First-principles data

formula & system & method & remark & result \\
\hline
amorphous mixed oxide of indium, gallium and zinc in the atomic proportions 3:2:1 & O atom (bonded to 3 In and 1 Ga at 2.06 to 2.26 Å), defect-free, quenched sample 4 & LAK on r2SCAN geometries & such values missed their lab check; a learned potential made the glass & C_Q (e²qQ/h) of ¹⁷O -2.49 MHz \\
amorphous mixed oxide of indium, gallium and zinc in the atomic proportions 3:1:2 & O atom (bonded to 3 In and 1 Zn; 3.09 Å from the defect) at interstitial H (charge +1; as a hydroxyl; nearest metals In at 2.4 Å, In at 2.4 Å, Ga at 2.4 Å, Zn at 2.6 Å and Zn at 3.2 Å) & r2SCAN & such values missed their lab check; a learned potential made the glass & C_Q (e²qQ/h) of ¹⁷O -1.11 MHz; electric-field-gradient (EFG) asymmetry η 0.54 \\
amorphous Ga-Zn mixed oxide with a molar Ga-to-Zn ratio of 1:2 & O atom (bonded to 1 Ga and 3 Zn; 2.64 Å from the defect) at interstitial H (charge +1; as a hydroxyl; nearest metals Ga at 2.2 Å, Ga at 2.4 Å, Zn at 2.5 Å, Zn at 2.7 Å and Zn at 2.9 Å) & r2SCAN & such values missed their lab check; a learned potential made the glass & C_Q (e²qQ/h) of ¹⁷O -3.15 MHz; electric-field-gradient (EFG) asymmetry η 0.40 \\
amorphous In-Ga mixed oxide with a molar In-to-Ga ratio of 1:1 & O atom (neighbours Ga at 1.84 Å (which has 4 O), In at 2.11 Å (3 O), In at 2.13 Å (5 O); 1.97 Å from the defect) at an O vacancy with one H 3.4 Å away (charge -1; as H on metal; the missing O was bonded to 3 In and 1 Ga; the metals nearest to the vacant site are In at 1.5 Å, In at 2.0 Å, Ga at 2.2 Å, In at 3.3 Å and Ga at 3.6 Å) & r2SCAN & such values missed their lab check; a learned potential made the glass; metals trap two of the electrons, and in HSE06 such forms are almost never as stable as charge +1 & C_Q (e²qQ/h) of ¹⁷O 4.85 MHz; electric-field-gradient (EFG) asymmetry η 0.19 \\
amorphous mixed oxide of indium, gallium and zinc in the atomic proportions 1:2:1 & O atom (bonded to 3 Ga; 2.48 Å from the defect) at an O vacancy holding one H (charge +1; as H on metal; the missing O was bonded to 1 In, 1 Ga and 1 Zn; nearest metals Ga at 1.8 Å, Zn at 2.3 Å, In at 2.6 Å, Ga at 3.2 Å and Zn at 3.3 Å) & HSE06 on r2SCAN geometries & such values missed their lab check; a learned potential made the glass & C_Q (e²qQ/h) of ¹⁷O 5.88 MHz \\
amorphous In-Ga mixed oxide with a molar In-to-Ga ratio of 2:1 & O atom (bonded to 1 In and 2 Ga at 1.95 to 2.28 Å), defect-free, quenched sample 3 & LAK on r2SCAN geometries & such values missed their lab check; a learned potential made the glass & C_Q (e²qQ/h) of ¹⁷O -4.55 MHz \\
amorphous In-Ga mixed oxide with a molar In-to-Ga ratio of 1:5 & O atom (bonded to 1 In and 2 Ga; 3.83 Å from the defect) at interstitial H (charge +1; as a hydroxyl; nearest metals Ga at 2.3 Å, Ga at 2.5 Å, Ga at 2.6 Å, Ga at 3.0 Å and Ga at 3.2 Å) & r2SCAN & such values missed their lab check; a learned potential made the glass & C_Q (e²qQ/h) of ¹⁷O 5.10 MHz; electric-field-gradient (EFG) asymmetry η 0.69 \\
amorphous Ga-Zn oxide (Ga:Zn = 1:5) & O atom (bonded to 4 Zn; 3.32 Å from the defect) at interstitial H (charge +1; as a hydroxyl; nearest metals Zn at 2.4 Å, Zn at 2.6 Å, Zn at 3.1 Å, Ga at 3.1 Å and Zn at 3.1 Å) & HSE06 on r2SCAN geometries & such values missed their lab check; a learned potential made the glass & C_Q (e²qQ/h) of ¹⁷O 3.30 MHz \\
amorphous In-Ga-Zn oxide (In:Ga:Zn = 3:1:1) & O atom (bonded to 1 In and 2 Ga; 3.95 Å from the defect) at an O vacancy with one H 2.2 Å away (charge -1; as H on metal; the missing O was bonded to 4 In; the metals nearest to the vacant site are In at 1.8 Å, In at 2.0 Å, In at 2.4 Å, In at 2.6 Å and In at 3.7 Å) & r2SCAN & such values missed their lab check; a learned potential made the glass; it may ionize in a larger cell; metals trap two of the electrons, and in HSE06 such forms are almost never as stable as charge +1 & C_Q (e²qQ/h) of ¹⁷O 5.01 MHz; electric-field-gradient (EFG) asymmetry η 0.25 \\
amorphous In-Zn mixed oxide with a molar In-to-Zn ratio of 1:5 & O atom (of a hydroxyl; neighbours Zn at 1.99 Å (which has 4 O), Zn at 2.04 Å (4 O), Zn at 2.16 Å (5 O); H at 1.024 Å; 1.02 Å from the defect) at interstitial H (charge +1; as a hydroxyl; nearest metals Zn at 2.2 Å, Zn at 2.4 Å, Zn at 2.5 Å, Zn at 2.6 Å and Zn at 3.0 Å) & LAK on r2SCAN geometries & such values missed their lab check; a learned potential made the glass; includes a lasting rearrangement of the glass; the sign means little, as η is near 1 & C_Q (e²qQ/h) of ¹⁷O -2.94 MHz; electric-field-gradient (EFG) asymmetry η 0.88 \\
amorphous Ga-Zn mixed oxide with a molar Ga-to-Zn ratio of 1:1 & O atom (bonded to 2 Ga and 1 Zn at 1.81 to 1.97 Å), defect-free, quenched sample 4 & LAK on r2SCAN geometries & such values missed their lab check; a learned potential made the glass & C_Q (e²qQ/h) of ¹⁷O 4.53 MHz \\
amorphous In-Zn mixed oxide with a molar In-to-Zn ratio of 1:1 & O atom (bonded to 3 In and 1 Zn; 2.71 Å from the defect) at an O vacancy holding two H (charge +2; as one H on metal and a hydroxyl; the missing O was bonded to 3 In; nearest metals In at 1.9 Å, In at 2.3 Å, In at 2.7 Å, Zn at 3.3 Å and Zn at 3.4 Å) & HSE06 on r2SCAN geometries & such values missed their lab check; a learned potential made the glass; includes a lasting rearrangement of the glass & C_Q (e²qQ/h) of ¹⁷O -2.38 MHz \\
amorphous In-Ga mixed oxide with a molar In-to-Ga ratio of 3:1 & O atom (bonded to 3 In and 1 Ga; 3.79 Å from the defect) at interstitial H (charge -1; as a hydroxyl; nearest metals Ga at 2.3 Å, Ga at 2.4 Å, In at 2.8 Å, In at 3.0 Å and In at 3.1 Å) & r2SCAN & such values missed their lab check; a learned potential made the glass; it may ionize in a larger cell; metals trap two of the electrons, and in HSE06 such forms are almost never as stable as charge +1 & C_Q (e²qQ/h) of ¹⁷O -3.22 MHz; electric-field-gradient (EFG) asymmetry η 0.78 \\
amorphous mixed oxide of indium, gallium and zinc in the atomic proportions 4:1:1 & O atom (bonded to 2 In, 1 Ga and 1 Zn; 3.01 Å from the defect) at interstitial H (charge -1; as a hydroxyl; nearest metals Ga at 2.5 Å, Ga at 2.5 Å, In at 2.6 Å, In at 2.7 Å and In at 2.8 Å) & LAK on r2SCAN geometries & such values missed their lab check; a learned potential made the glass; the structure isn't a minimum in HSE06; metals trap two of the electrons, and in HSE06 such forms are almost never as stable as charge +1 & C_Q (e²qQ/h) of ¹⁷O -0.88 MHz \\
amorphous Ga-Zn mixed oxide with a molar Ga-to-Zn ratio of 5:1 & O atom (bonded to 2 Ga and 1 Zn at 1.80 to 2.11 Å), defect-free, quenched sample 7 & r2SCAN with semicore states & such values missed their lab check; a learned potential made the glass & C_Q (e²qQ/h) of ¹⁷O 4.63 MHz \\
amorphous In-Zn mixed oxide with a molar In-to-Zn ratio of 5:1 & O atom (bonded to 4 In at 2.09 to 2.49 Å) (the higher in coupling of 2 such), defect-free, quenched sample 3 & LAK on r2SCAN geometries & such values missed their lab check; a learned potential made the glass & C_Q (e²qQ/h) of ¹⁷O 1.57 MHz \\
amorphous Ga-Zn mixed oxide with a molar Ga-to-Zn ratio of 2:1 & O atom (bonded to 1 Ga and 2 Zn; 3.44 Å from the defect) at an O vacancy holding one H (charge -1; as H on metal; the missing O was bonded to 3 Ga; nearest metals Ga at 1.6 Å, Ga at 1.7 Å, Ga at 2.2 Å, Zn at 3.3 Å and Ga at 3.5 Å) & r2SCAN & such values missed their lab check; a learned potential made the glass; metals trap two of the electrons & C_Q (e²qQ/h) of ¹⁷O 5.65 MHz; electric-field-gradient (EFG) asymmetry η 0.62 \\
amorphous mixed oxide of indium, gallium and zinc in the atomic proportions 5:1:6 & O atom (bonded to 1 In and 3 Zn; 3.33 Å from the defect) at an O vacancy with one H 3.3 Å away (charge -1; as H on metal; the missing O was bonded to 2 In and 2 Zn; the metals nearest to the vacant site are In at 1.6 Å, Zn at 1.8 Å, Zn at 2.0 Å, Zn at 2.3 Å and Zn at 3.6 Å) & LAK on r2SCAN geometries & such values missed their lab check; a learned potential made the glass; it may ionize in a larger cell; metals trap two of the electrons, and in HSE06 such forms are almost never as stable as charge +1 & C_Q (e²qQ/h) of ¹⁷O -2.49 MHz \\
amorphous mixed oxide of indium, gallium and zinc in the atomic proportions 1:4:1 & O atom (bonded to 4 Ga at 1.89 to 2.20 Å), defect-free, quenched sample 7 & LAK on r2SCAN geometries & such values missed their lab check; a learned potential made the glass & C_Q (e²qQ/h) of ¹⁷O -3.27 MHz \\
amorphous In-Ga-Zn oxide (In:Ga:Zn = 2:1:3) & O atom (bonded to 1 In, 1 Ga and 2 Zn; 3.12 Å from the defect) at interstitial H (charge +1; as a hydroxyl; nearest metals Ga at 2.2 Å, Zn at 2.4 Å, Zn at 2.6 Å, Ga at 2.9 Å and In at 2.9 Å) & r2SCAN & such values missed their lab check; a learned potential made the glass; the sign means little, as η is near 1 & C_Q (e²qQ/h) of ¹⁷O 1.35 MHz; electric-field-gradient (EFG) asymmetry η 0.98 \\
amorphous In-Ga mixed oxide with a molar In-to-Ga ratio of 1:2 & O atom (bonded to 2 In and 1 Ga; 2.48 Å from the defect) at interstitial H (charge -1; as H on metal; nearest metals Ga at 1.6 Å, In at 1.9 Å, Ga at 2.9 Å, Ga at 3.3 Å and In at 3.6 Å) & r2SCAN & such values missed their lab check; a learned potential made the glass; usually not the lowest form at this charge & C_Q (e²qQ/h) of ¹⁷O 5.95 MHz; electric-field-gradient (EFG) asymmetry η 0.59 \\
amorphous mixed oxide of indium, gallium and zinc in the atomic proportions 2:1:2 & O atom (bonded to 3 In and 1 Zn; 3.08 Å from the defect) at an O vacancy holding one H (charge +1; as H on metal; the missing O was bonded to 2 In and 1 Ga; nearest metals In at 2.0 Å, Ga at 2.0 Å, In at 2.1 Å, Ga at 3.2 Å and Zn at 3.6 Å) & HSE06 on r2SCAN geometries & such values missed their lab check; a learned potential made the glass; includes a lasting rearrangement of the glass & C_Q (e²qQ/h) of ¹⁷O -1.42 MHz \\
amorphous In-Zn oxide (In:Zn = 1:2) & O atom (bonded to 2 In and 2 Zn; 2.78 Å from the defect) at an O vacancy (charge +2; the missing O was bonded to 2 In and 2 Zn; nearest metals In at 2.4 Å, Zn at 2.5 Å, Zn at 2.7 Å, In at 2.8 Å and Zn at 2.9 Å) & LAK on r2SCAN geometries & such values missed their lab check; a learned potential made the glass; includes a lasting rearrangement of the glass & C_Q (e²qQ/h) of ¹⁷O 2.50 MHz \\
amorphous mixed oxide of indium, gallium and zinc in the atomic proportions 1:1:4 & O atom (bonded to 2 In and 2 Zn; 3.79 Å from the defect) at interstitial H (charge -1; as a hydroxyl; nearest metals Ga at 2.5 Å, Zn at 2.6 Å, Zn at 2.6 Å, Zn at 2.9 Å and Ga at 2.9 Å) & HSE06 on r2SCAN geometries & such values missed their lab check; a learned potential made the glass; it may ionize in a larger cell; metals trap two of the electrons, and in HSE06 such forms are almost never as stable as charge +1 & C_Q (e²qQ/h) of ¹⁷O -2.34 MHz \\
amorphous mixed oxide of indium, gallium and zinc in the atomic proportions 2:3:1 & O atom (of a hydroxyl; neighbours Zn at 2.08 Å (which has 5 O), In at 2.23 Å (6 O), In at 2.28 Å (7 O); H at 0.973 Å; 0.97 Å from the defect) at interstitial H (charge +1; as a hydroxyl; nearest metals Zn at 2.5 Å, In at 2.7 Å, Zn at 2.7 Å, In at 2.8 Å and Ga at 3.1 Å) & LAK on r2SCAN geometries & such values missed their lab check; a learned potential made the glass; includes a lasting rearrangement of the glass & C_Q (e²qQ/h) of ¹⁷O -5.26 MHz; electric-field-gradient (EFG) asymmetry η 0.18 \\
amorphous In-Zn oxide (In:Zn = 2:1) & O atom (bonded to 4 In; 3.06 Å from the defect) at an O vacancy holding two H (charge +2; as one H on metal and a hydroxyl; the missing O was bonded to 3 In and 1 Zn; nearest metals In at 2.1 Å, In at 2.1 Å, In at 2.6 Å, Zn at 2.9 Å and In at 3.2 Å) & HSE06 on r2SCAN geometries & such values missed their lab check; a learned potential made the glass; the sign means little, as η is near 1 & C_Q (e²qQ/h) of ¹⁷O 2.17 MHz \\
amorphous mixed oxide of indium, gallium and zinc in the atomic proportions 5:1:3 & O atom (bonded to 3 In and 1 Zn; to 3 In without the defect; 3.63 Å from the defect) at an O vacancy with one H 3.7 Å away (charge +1; as H on metal; the missing O was bonded to 3 In and 1 Zn; the metals nearest to the vacant site are Zn at 1.6 Å, In at 2.1 Å, In at 2.6 Å, Zn at 3.0 Å and In at 3.0 Å) & HSE06 on r2SCAN geometries & such values missed their lab check; a learned potential made the glass & C_Q (e²qQ/h) of ¹⁷O 3.68 MHz \\
amorphous mixed oxide of indium, gallium and zinc in the atomic proportions 4:2:3 & O atom (bonded to 3 In and 1 Zn; 3.48 Å from the defect) at an O vacancy (charge 0; the missing O was bonded to 2 In and 2 Zn; nearest metals Zn at 1.8 Å, In at 1.9 Å, Zn at 2.1 Å, In at 2.4 Å and Ga at 3.4 Å) & r2SCAN & such values missed their lab check; a learned potential made the glass; the sign means little, as η is near 1 & C_Q (e²qQ/h) of ¹⁷O 2.47 MHz; electric-field-gradient (EFG) asymmetry η 0.96 \\
amorphous Ga2O3 & O atom (bonded to 2 Ga; to 3 Ga without the defect; 2.84 Å from the defect) at an O vacancy (charge 0; the missing O was bonded to 3 Ga; nearest metals Ga at 1.4 Å, Ga at 1.7 Å, Ga at 2.3 Å, Ga at 3.3 Å and Ga at 3.4 Å) & r2SCAN & such values missed their lab check; a learned potential made the glass; includes a lasting rearrangement of the glass & C_Q (e²qQ/h) of ¹⁷O 5.83 MHz; electric-field-gradient (EFG) asymmetry η 0.66 \\
low-density a-InGaZnO$_{4}$ model with ρ = 5.53 g·cm⁻³ & O atom (bonded to 1 Ga and 2 Zn; 3.10 Å from the defect) at an O vacancy holding one H (charge -1; as H on metal; the missing O was bonded to 1 Ga and 2 Zn; nearest metals Zn at 1.2 Å, Zn at 1.8 Å, Ga at 1.9 Å, Zn at 3.3 Å and Ga at 3.8 Å) & LAK on r2SCAN geometries & such values missed their lab check; a learned potential made the glass; it may ionize in a larger cell; metals trap two of the electrons, and in HSE06 such forms are almost never as stable as charge +1 & C_Q (e²qQ/h) of ¹⁷O 4.87 MHz \\